With r²SCAN, we obtain for an O atom (bonded to 2 Ga and 1 Zn; 3.11 Å from the defect) at interstitial H (charge +1; as a hydroxyl; nearest metals Zn at 2.4 Å, Zn at 2.4 Å, Zn at 2.6 Å, Ga at 2.7 Å and Zn at 2.7 Å) in amorphous GaZnO_x (Ga/Zn = 1/1) (remark: not checked against measurements; a learned potential made the glass; includes a lasting rearrangement of the glass; without the cell's charged background, about 0.2 eV higher per unit of positive charge; with the core hole its sign may differ) a ΔEB(O 1s, initial state) with respect to the pristine-film O average of -0.26 eV and a ΔEB(O 1s, initial state) with respect to the same site in the defect-free cell of -0.06 eV. Calculations on an O atom (bonded to 3 In; 3.10 Å from the defect) at an O vacancy with one H 2.1 Å away (charge -1; as H on metal; the missing O was bonded to 3 In; the metals nearest to the vacant site are In at 1.6 Å, In at 1.8 Å, In at 2.1 Å, In at 3.6 Å and In at 3.8 Å) in In2O3 in the amorphous phase with r²SCAN (remark: not checked against measurements; a learned potential made the glass; it may ionize in a larger cell; metals trap two of the electrons, and in HSE06 such forms are almost never as stable as charge +1; without the cell's charged background, about 0.2 eV higher per unit of positive charge; with the core hole its sign may differ) yield a ΔEB(O 1s, initial state) with respect to the pristine-film O average of -0.72 eV and a ΔEB(O 1s, initial state) with respect to the same site in the defect-free cell of -0.16 eV. Calculations on an O atom (bonded to 1 In, 2 Ga and 1 Zn; 3.79 Å from the defect) at interstitial H (charge -1; as a hydroxyl; nearest metals Ga at 2.2 Å, Zn at 2.4 Å, Zn at 2.5 Å, Ga at 2.5 Å and Zn at 2.6 Å) in amorphous oxide with a metal composition of In:Ga:Zn = 1:2:1 with r²SCAN (remark: not checked against measurements; a learned potential made the glass; metals trap two of the electrons, and in HSE06 such forms are almost never as stable as charge +1; includes a lasting rearrangement of the glass; without the cell's charged background, about 0.2 eV higher per unit of positive charge; with the core hole its sign may differ) yield a ΔEB(O 1s, initial state) with respect to the pristine-film O average of -0.02 eV and a ΔEB(O 1s, initial state) with respect to the same site in the defect-free cell of 0.02 eV. With r²SCAN, we obtain for an O atom (neighbours Ga at 1.84 Å (which has 4 O), Zn at 1.96 Å (4 O), Zn at 2.02 Å (4 O), Ga at 2.12 Å (4 O); 2.95 Å from the defect) at an O vacancy holding one H (charge +1; as H on metal; the missing O was bonded to 2 Ga and 1 Zn; nearest metals Zn at 1.9 Å, Ga at 2.0 Å, Ga at 2.4 Å, Zn at 3.2 Å and Ga at 3.3 Å) in amorphous GaZnO_x (Ga/Zn = 1/2) (remark: not checked against measurements; a learned potential made the glass; without the cell's charged background, about 0.2 eV higher per unit of positive charge; with the core hole its sign may differ) a ΔEB(O 1s, initial state) with respect to the pristine-film O average of 0.54 eV and a ΔEB(O 1s, initial state) with respect to the same site in the defect-free cell of 0.47 eV. With r²SCAN, we obtain for an O atom (bonded to 1 In, 1 Ga and 1 Zn; 2.83 Å from the defect) at an O vacancy holding two H (charge 0; as two H on metals; the missing O was bonded to 3 Ga and 1 Zn; nearest metals Ga at 1.7 Å, Ga at 2.0 Å, Ga at 2.4 Å, Zn at 2.7 Å and Ga at 3.5 Å) in amorphous In-Ga-Zn oxide (In:Ga:Zn = 1:4:1) (remark: not checked against measurements; a learned potential made the glass; with the core hole its sign may differ) a ΔEB(O 1s, initial state) with respect to the pristine-film O average of 0.05 eV and a ΔEB(O 1s, initial state) with respect to the same site in the defect-free cell of -0.01 eV. Calculations on an O atom (bonded to 2 In and 1 Zn; 2.89 Å from the defect) at an O vacancy holding two H (charge +2; as one H on metal and a hydroxyl; the missing O was bonded to 4 In; nearest metals In at 1.9 Å, In at 2.4 Å, In at 2.5 Å, In at 2.9 Å and Zn at 3.5 Å) in amorphous InZnO_x (In/Zn = 2/1) with r²SCAN (remark: not checked against measurements; a learned potential made the glass; without the cell's charged background, about 0.2 eV higher per unit of positive charge; with the core hole its sign may differ) yield a ΔEB(O 1s, initial state) with respect to the pristine-film O average of 0.21 eV and a ΔEB(O 1s, initial state) with respect to the same site in the defect-free cell of 0.18 eV. With r²SCAN, we obtain for an O atom (bonded to 1 In and 2 Ga; 3.71 Å from the defect) at an O vacancy with one H 3.7 Å away (charge -1; as H on metal; the missing O was bonded to 1 In and 2 Ga; the metals nearest to the vacant site are In at 1.5 Å, In at 2.0 Å, In at 2.4 Å, In at 3.3 Å and Ga at 3.3 Å) in amorphous InGaO_x (In/Ga = 1/1) (remark: not checked against measurements; a learned potential made the glass; it may ionize in a larger cell; metals trap two of the electrons, and in HSE06 such forms are almost never as stable as charge +1; without the cell's charged background, about 0.2 eV higher per unit of positive charge; with the core hole its sign may differ) a ΔEB(O 1s, initial state) with respect to the pristine-film O average of 0.28 eV and a ΔEB(O 1s, initial state) with respect to the same site in the defect-free cell of -0.01 eV. Calculations on an O atom (bonded to 2 Ga and 1 Zn; 3.12 Å from the defect) at interstitial H (charge +1; as a hydroxyl; nearest metals Ga at 2.5 Å, Zn at 2.6 Å, Ga at 3.2 Å, Zn at 3.3 Å and Ga at 3.3 Å) in amorphous GaZnO_x (Ga/Zn = 2/1) with r²SCAN (remark: not checked against measurements; a learned potential made the glass; includes a lasting rearrangement of the glass; without the cell's charged background, about 0.2 eV higher per unit of positive charge; with the core hole its sign may differ) yield a ΔEB(O 1s, initial state) with respect to the pristine-film O average of 0.13 eV and a ΔEB(O 1s, initial state) with respect to the same site in the defect-free cell of 0.07 eV. With r²SCAN, we obtain for an O atom (bonded to 2 In and 1 Ga; 3.21 Å from the defect) at an O vacancy holding one H (charge -1; as H on metal; the missing O was bonded to 2 In and 1 Ga; nearest metals In at 1.8 Å, In at 1.8 Å, Ga at 2.1 Å, In at 3.1 Å and Ga at 3.2 Å) in amorphous oxide with a metal composition of In:Ga:Zn = 4:2:3 (remark: not checked against measurements; a learned potential made the glass; it may ionize in a larger cell; metals trap two of the electrons, and in HSE06 such forms are almost never as stable as charge +1; without the cell's charged background, about 0.2 eV higher per unit of positive charge; with the core hole its sign may differ) a ΔEB(O 1s, initial state) with respect to the pristine-film O average of 0.22 eV and a ΔEB(O 1s, initial state) with respect to the same site in the defect-free cell of -0.08 eV. Calculations on an O atom (bonded to 4 In; 3.78 Å from the defect) at two interstitial H from a split H2 (charge 0; as one H on metal and a hydroxyl; the metals nearest to either H are In at 1.9 Å, In at 2.0 Å, In at 2.5 Å, In at 2.6 Å and In at 2.7 Å) in amorphous oxide with a metal composition of In:Ga:Zn = 10:1:1 with r²SCAN (remark: not checked against measurements; a learned potential made the glass; with the core hole its sign may differ) yield a ΔEB(O 1s, initial state) with respect to the pristine-film O average of 0.36 eV and a ΔEB(O 1s, initial state) with respect to the same site in the defect-free cell of 0.14 eV. Calculations on an O atom (bonded to 4 Zn; 2.88 Å from the defect) at interstitial H (charge -1; as H on metal; nearest metals Zn at 1.7 Å, Zn at 1.7 Å, Ga at 2.9 Å, Zn at 3.2 Å and Zn at 3.2 Å) in amorphous GaZnO_x (Ga/Zn = 1/5) with r²SCAN (remark: not checked against measurements; a learned potential made the glass; usually not the lowest form at this charge; without the cell's charged background, about 0.2 eV higher per unit of positive charge; with the core hole its sign may differ) yield a ΔEB(O 1s, initial state) with respect to the pristine-film O average of -0.30 eV and a ΔEB(O 1s, initial state) with respect to the same site in the defect-free cell of -0.39 eV. Calculations on an O atom (bonded to 2 In and 2 Zn; 3.01 Å from the defect) at interstitial H (charge -1; as a hydroxyl; nearest metals Zn at 2.5 Å, Zn at 2.6 Å, Zn at 2.6 Å, Zn at 2.6 Å and In at 2.7 Å) in amorphous oxide with a metal composition of In:Ga:Zn = 1:1:2 with r²SCAN (remark: not checked against measurements; a learned potential made the glass; it may ionize in a larger cell; metals trap two of the electrons, and in HSE06 such forms are almost never as stable as charge +1; includes a lasting rearrangement of the glass; without the cell's charged background, about 0.2 eV higher per unit of positive charge; with the core hole its sign may differ) yield a ΔEB(O 1s, initial state) with respect to the pristine-film O average of -0.10 eV and a ΔEB(O 1s, initial state) with respect to the same site in the defect-free cell of -0.14 eV. With r²SCAN, we obtain for an O atom (bonded to 2 In and 2 Ga; to 2 In and 1 Ga without the defect; 3.39 Å from the defect) at an O vacancy (charge +2; the missing O was bonded to 1 In and 2 Ga; nearest metals In at 2.4 Å, Ga at 2.5 Å, Ga at 2.6 Å, Ga at 2.8 Å and Ga at 3.2 Å) in amorphous In-Ga oxide (In:Ga = 1:2) (remark: not checked against measurements; a learned potential made the glass; includes a lasting rearrangement of the glass; without the cell's charged background, about 0.2 eV higher per unit of positive charge; with the core hole its sign may differ) a ΔEB(O 1s, initial state) with respect to the pristine-film O average of -0.45 eV and a ΔEB(O 1s, initial state) with respect to the same site in the defect-free cell of 0.35 eV. With r²SCAN, we obtain for an O atom (bonded to 1 Ga and 3 Zn; 3.96 Å from the defect) at an O vacancy (charge +2; the missing O was bonded to 1 In, 1 Ga and 2 Zn; nearest metals Ga at 2.2 Å, Zn at 2.2 Å, Zn at 2.3 Å, In at 2.5 Å and Zn at 2.9 Å) in amorphous oxide with a metal composition of In:Ga:Zn = 1:3:6 (remark: not checked against measurements; a learned potential made the glass; without the cell's charged background, about 0.2 eV higher per unit of positive charge; with the core hole its sign may differ) a ΔEB(O 1s, initial state) with respect to the pristine-film O average of 0.19 eV and a ΔEB(O 1s, initial state) with respect to the same site in the defect-free cell of 0.31 eV. With r²SCAN, we obtain for an O atom (bonded to 1 In and 2 Ga; 3.58 Å from the defect) at interstitial H (charge -1; as H on metal; nearest metals Ga at 1.9 Å, In at 1.9 Å, Ga at 3.0 Å, Ga at 3.2 Å and Ga at 3.5 Å) in amorphous InGaO_x (In/Ga = 1/5) (remark: not checked against measurements; a learned potential made the glass; usually not the lowest form at this charge; without the cell's charged background, about 0.2 eV higher per unit of positive charge; with the core hole its sign may differ) a ΔEB(O 1s, initial state) with respect to the pristine-film O average of -0.60 eV and a ΔEB(O 1s, initial state) with respect to the same site in the defect-free cell of -0.10 eV. With r²SCAN, we obtain for an O atom (bonded to 1 In and 3 Zn; 3.00 Å from the defect) at an O vacancy with one H 3.8 Å away (charge -1; as H on metal; the missing O was bonded to 1 In, 1 Ga and 2 Zn; the metals nearest to the vacant site are Zn at 1.6 Å, In at 1.6 Å, Zn at 2.1 Å, Zn at 2.4 Å and Ga at 2.9 Å) in amorphous oxide with a metal composition of In:Ga:Zn = 1:1:4 (remark: not checked against measurements; a learned potential made the glass; it may ionize in a larger cell; metals trap two of the electrons, and in HSE06 such forms are almost never as stable as charge +1; without the cell's charged background, about 0.2 eV higher per unit of positive charge; with the core hole its sign may differ) a ΔEB(O 1s, initial state) with respect to the pristine-film O average of -0.29 eV and a ΔEB(O 1s, initial state) with respect to the same site in the defect-free cell of -0.19 eV.